Computed values

Formula & System & Functional & Remark & Result \\
\hline
amorphous SiO$_{2}$ surface with an OH density of 4.1 nm⁻² & reaction [C2H3O2]* + Ru(PhEt)(Et-chd) → [C2H3O2]Ru(PhEt)* + Et-chd (Ru(PhEt)(Et-chd) = (1-ethyl-1,4-cyclohexadiene)(ethylbenzene)ruthenium) at a full inhibitor layer of acetic acid (bound by AcOH + OH* → C2H3O2* + H2O; 3.4 per nm²), 1.45 nm² cell, gas at 10 Pa & transition-state theory on r²SCAN+rVV10 & not checked against measurements; from a constrained structure, not a true saddle; one patch of a glass that a learned potential made; the products lie above the transition state; the slab has a lower form; with estimated vibrations & base-10 logarithm of the per-site net rate in s⁻¹ at 150 °C, assuming no competing reactions -23.6; base-10 logarithm of the per-site net rate in s⁻¹ at 250 °C, assuming no competing reactions -18.5; base-10 logarithm of the per-site net rate in s⁻¹ at 350 °C, assuming no competing reactions -15.7 \\
bare (0001) face of ruthenium & reaction Ru(EtCp)2 → C14H17Ru* + H* (by C-H scission; Ru(EtCp)2 = bis(ethylcyclopentadienyl)ruthenium) at a full inhibitor layer of thiophene (bound by thiophene → C4H4S*; 2.5 per nm²), 1.57 nm² cell, gas at 10 Pa & transition-state theory on rev-vdW-DF2//r²SCAN+rVV10 & not checked against measurements; assumes that the H is carried off; with estimated vibrations & base-10 logarithm of the per-site net rate in s⁻¹ at 150 °C, assuming no competing reactions -0.9; base-10 logarithm of the per-site net rate in s⁻¹ at 250 °C, assuming no competing reactions -1.1; base-10 logarithm of the per-site net rate in s⁻¹ at 350 °C, assuming no competing reactions -1.2 \\
non-crystalline Si$_{3}$N$_{4}$ with 4.3 surface NH$_{2}$ and 4.3 surface NH per square nanometer & reaction N-H* + AlHMe2 → N-AlMe2* + H2 (AlHMe2 = hydridodimethylaluminium), 1.16 nm² cell, gas at 10 Pa & transition-state theory on r²SCAN+rVV10 & this method missed its lab check on sticking probabilities; a higher saddle may lie on the way; its edge-sharing tetrahedra may be unusually reactive; one patch of a glass that a learned potential made; the slab has a lower form & base-10 logarithm of the per-site net rate in s⁻¹ at 150 °C, assuming no competing reactions 4.5; base-10 logarithm of the per-site net rate in s⁻¹ at 250 °C, assuming no competing reactions 4.5; base-10 logarithm of the per-site net rate in s⁻¹ at 350 °C, assuming no competing reactions 4.4; base-10 logarithm of the per-site net rate in s⁻¹ at 450 °C, assuming no competing reactions 4.4 \\
amorphous HfO$_{2}$ surface with an OH density of 6.7 nm⁻² & reaction O-H* + HfCpCl3 → O-HfCl3* + CpH (HfCpCl3 = trichloro(cyclopentadienyl)hafnium) at a full inhibitor layer of bis(dimethylamino)dimethylsilane (bound by SiMe2(NMe2)2 + H* → SiC4H12N* + C2H7N; 1.7 per nm²), less one molecule per cell,, 1.19 nm² cell, gas at 10 Pa & transition-state theory on ωB97M-V//r²SCAN+rVV10 & not checked against measurements; a higher saddle may lie on the way; an unconfirmed saddle; includes a rearrangement of the surface; one patch of a glass that a learned potential made; other bonds change too; with estimated vibrations & base-10 logarithm of the per-site net rate in s⁻¹ at 150 °C, assuming no competing reactions 4.1; base-10 logarithm of the per-site net rate in s⁻¹ at 250 °C, assuming no competing reactions 4.1; base-10 logarithm of the per-site net rate in s⁻¹ at 350 °C, assuming no competing reactions 4.0 \\